DFT results

r2SCAN gives an O atom (bonded to 2 In and 1 Zn; 3.26 Å from the defect) at an O vacancy with one H 2.5 Å away (charge -1; as H on metal; the missing O was bonded to 4 In; the metals nearest to the vacant site are In at 1.6 Å, In at 1.9 Å, In at 2.4 Å, In at 2.6 Å and Zn at 3.6 Å) in amorphous InZnO_x (In/Zn = 2/1) (remark: such values missed their lab check; a learned potential made the glass; it may ionize in a larger cell; metals trap two of the electrons, and in HSE06 such forms are almost never as stable as charge +1) a C_Q (e²qQ/h) of ¹⁷O of 4.64 MHz and an EFG tensor asymmetry of 0.51.
r2SCAN+rVV10 gives HfS2 (P-3m1) (1T polytype, in shear on (0001) along [1-100], other stresses relaxed) (remark: the indices depend on the axes' setting, which may be turned 180° about c from the usual one) a shear-induced dilatation at 1.4% shear strain of 0.0 %, a shear-induced dilatation at 3.5% shear strain of 0.2 %, a shear-induced dilatation at 5.2% shear strain of 0.5 %, a shear-induced dilatation at 6.1% shear strain of 0.6 %, a shear-induced dilatation at 7% shear strain of 0.8 % and a shear-induced dilatation at 8.7% shear strain of 1.1 %.
HSE06 band edges on the r2SCAN+rVV10 line-up predicts that a shorted capacitor of polar (Pca21) Hf0.5Zr0.5O2 (001) on Ti-ended TiN(111) and under Nb-ended NbN(111) (8 cation planes thick, ordered alloy, rock-salt TiN and rock-salt NbN strained to fit the film, abrupt single-domain model, polarization counted from cubic fluorite, polarized away from the top interface) (remark: this method missed its lab check; an electrode reconstructed; the film became distorted at an interface) has a φ_Bn at the interface where P points from the electrode into the film of 1.43 eV, a Φ_n (P pointing toward the interface) of 0.81 eV, a hole barrier height for polarization directed away from the interface of 4.31 eV and a Φ_p (P pointing toward the interface) of 4.93 eV.
r2SCAN on HSE06 geometries gives a Rh-on-Ti substitution in rutile TiO2 (charge +1, spin 1, about Cs symmetry, nucleus: O with 2 Ti at 1.95 to 1.96 Å and 1 Rh at 1.99 Å, 1.99 Å from the atom with the most spin) (remark: in a test radical the isotropic part was over 25% off the all-electron value) a ¹⁷O hyperfine coupling (A_xx + A_yy + A_zz)/3 of -2.23 MHz and a ¹⁷O dipolar hyperfine coupling T (A∥ = a_iso + 2T) of -3.16 MHz.